{"formula": "an O vacancy with added Se near the interface of amorphous SiO2 on amorphous InGaZnO4", "case": "0.8 Å into the amorphous InGaZnO4 from interface 1", "xc": "HSE06", "remark": "one site in one model; includes a wider rearrangement of the stack; this method missed its lab check", "+4/+3 CTL referenced to the VBM of amorphous InGaZnO4 [eV]": 1.50, "+3/+2 CTL referenced to the VBM of amorphous InGaZnO4 [eV]": 1.60}